First-principles data

Task: estimate the HSE06 result for orthorhombic Pr1 Se1 Te2 (Cmcm) (remark: 4f levels left out).
Answer: computed E_gap 0.00 eV

Task: estimate the r2SCAN result for tetragonal N1 Pd1 Ti2 Zr1 (P4/mmm).
Answer: computed E_gap 0.00 eV

Q: What does r2SCAN give for tetragonal Ru1 Si3 Th1 (I4mm)?
A: The computed E_gap is 0.00 eV.

Task: estimate the r2SCAN+rVV10 result for monoclinic Ge1 K2 Np1 Se4 (P2/m).
Answer: computed E_gap 0.82 eV

Q: What does HSE06 give for K2PuS3 (C2/m)?
A: The computed E_gap is 1.62 eV.

Task: estimate the r2SCAN result for hexagonal Ge4 Ni6 Y1 (P-6m2).
Answer: computed E_gap 0.00 eV

Q: What does r2SCAN+rVV10 give for monoclinic Ru1 Sb6 Zn1 (C2/m)?
A: The computed E_gap is 0.00 eV.

Q: What does r2SCAN give for hexagonal Na1 S7 Si1 Y3 (P63)?
A: The computed E_gap is 2.59 eV.

Q: What does r2SCAN give for K2Cu2HfS4 (C2/m)?
A: The computed E_gap is 0.28 eV.

Task: estimate the HSE06 result for tetragonal Bi1 In1 Sn1 (I4mm).
Answer: computed E_gap 0.00 eV

Q: What does r2SCAN give for Na2PdIn8 (P4/mmm)?
A: The computed E_gap is 0.00 eV.

Task: estimate the HSE06 result for tetragonal Fe1 Pd5 Se1 (P4/mmm).
Answer: computed E_gap 0.00 eV

Q: What does HSE06 give for rhombohedral Ag2 Bi1 Br6 Rb1 (R3)?
A: The computed E_gap is 3.15 eV.

Q: What does r2SCAN give for Ca2CuO2F2 (I4/mmm)?
A: The computed E_gap is 0.29 eV.

Task: estimate the HSE06 result for monoclinic Fe2 Pd8 Zr1 (C2/m).
Answer: computed E_gap 0.00 eV

Q: What does r2SCAN give for cubic Co1 Cr2 Ge1 (F-43m)?
A: The computed E_gap is 0.00 eV.

Task: estimate the HSE06 result for monoclinic C6 Co1 Cs2 N6 Rb1 (P21/c).
Answer: computed E_gap 6.93 eV

Q: What does r2SCAN+U give for cubic K4 Nb1 O12 U3 (Im-3m)?
A: The computed E_gap is 2.46 eV.

Q: What does r2SCAN give for hexagonal O9 Se3 Y2 (P63/m)?
A: The computed E_gap is 5.17 eV.

Q: What does r2SCAN give for hexagonal P3 Sc5 (P63/mcm)?
A: The computed E_gap is 0.00 eV.

Task: estimate the r2SCAN result for tetragonal Ag1 F6 Lu1 Rb2 (I4/m).
Answer: computed E_gap 3.46 eV

Q: What does HSE06 give for cubic Cl6 Cs2 P1 Tl1 (Fm-3m)?
A: The computed E_gap is 1.44 eV.

Q: What does HSE06 give for Tl2PaI2Cl4 (C2/m)?
A: The computed E_gap is 3.09 eV.

Q: What does HSE06 give for monoclinic C8H20N2O10 (P21/c)?
A: The computed E_gap is 5.58 eV.